First-principles data

At the DFT (r2SCAN) level, a (111) slab of D03 WTa3 (outermost layer Ta, subsurface Ta and W) shows a work function of 3.78 eV.
At the DFT (r2SCAN) level, the (110) surface of Mg2Au3Al (Cmmm) (ending in half a plane of Au over Mg, Au and Al) shows a work function of 4.02 eV.
According to r2SCAN+rVV10, a (111) slab of tiemannite (HgSe) (outermost layer Hg, subsurface Se) has a work function of 3.29 eV.
According to DFT (r2SCAN), a (10-12) slab of Sn3Ti5 (P6_3/mcm) (outermost layer Sn, subsurface Ti) has a work function of 4.28 eV.
At the DFT (r2SCAN) level, the (010) surface of Sc6Sb5Se (C2/m) (ending in Sc2Sb2 over Sc2SbSe) shows a work function of 4.20 eV.
According to DFT (r2SCAN), the (100) surface of Pd3In (Pm-3m) (ending in PdIn over 2 Pd) has a work function of 4.49 eV.
At the DFT (r2SCAN) level, the (111) surface of Nb2Co7 (Fmmm) (ending in Co over Nb) shows a work function of 4.31 eV.
At the DFT (r2SCAN) level, a (310) slab of NiMg4 (I4/m) (outermost layer Mg, subsurface Mg and Ni) shows a work function of 3.83 eV.
According to DFT (r2SCAN), a (101) slab of layered perovskite MoSr2O4 (I4/mmm) (outermost layer a half-occupied layer of O, subsurface Sr) has a work function of 2.69 eV.
According to DFT (r2SCAN), a (101) slab of IrNi2Cr (I-4m2) (outermost layer Cr, subsurface Ir) has a work function of 4.10 eV.
According to DFT (r2SCAN), a (100) slab of Sn2PdCa (Cmcm) (outermost layer Sn2PdCa, subsurface Sn2PdCa) has a work function of 3.91 eV.
At the r2SCAN+rVV10 level, the (010) surface of Ba3O (Cmme) (ending in Ba over O) shows a work function of 2.66 eV.
According to DFT (r2SCAN), the (100) surface of YPd2Sn (Fm-3m) (ending in YSn over 2 Pd) has a work function of 3.31 eV.
According to DFT (r2SCAN), a (001) slab of Pd2HoGe2 (I4/mmm) (outermost layer Ho, subsurface Ge) has a work function of 2.98 eV.
At the DFT (r2SCAN) level, a (100) slab of RhNbSb (F-43m) (outermost layer a half-occupied layer of Rh, subsurface NbSb) shows a work function of 4.20 eV.
At the DFT (r2SCAN) level, a (110) slab of Al3Ni5 (Cmmm) (outermost layer a half-occupied layer of NiAl, subsurface Ni) shows a work function of 4.65 eV.
According to DFT (r2SCAN), the (100) surface of Sr2MgPt4Sn3 (P-4m2) (ending in SrPt2Sn2 over SrMgPt2Sn) has a work function of 3.81 eV.
At the r2SCAN+rVV10 level, a (103) slab of SnMgCu2Te4 (I-4) (outermost layer Cu, subsurface Te and Mg) shows a work function of 5.20 eV.
According to DFT (r2SCAN), a (100) slab of PtNi3Si2 (P4mm) (outermost layer NiPtSi, subsurface Ni2Si) has a work function of 4.97 eV.
At the DFT (r2SCAN) level, a (10-11) slab of Cu4NiY (P-6m2) (outermost layer Cu, subsurface Cu and Ni) shows a work function of 4.29 eV.
At the DFT (r2SCAN) level, a (101) slab of GaZnRh4Fe2 (P4/mmm) (outermost layer 2 Rh, subsurface 2 Fe) shows a work function of 4.32 eV.
According to DFT (r2SCAN), a (011) slab of Sn2Ca3Sr (Pmc2_1) (outermost layer Ca, subsurface Sn and Ca) has a work function of 2.90 eV.
At the DFT (r2SCAN) level, a (20-1) slab of Ga2Co2La2C (C2/m) (outermost layer Ga, subsurface Co) shows a work function of 4.12 eV.
According to r2SCAN+rVV10, a (100) slab of In3AgAs2Te2 (P-4m2) (outermost layer In2AsTe, subsurface AgInAsTe) has a work function of 3.97 eV.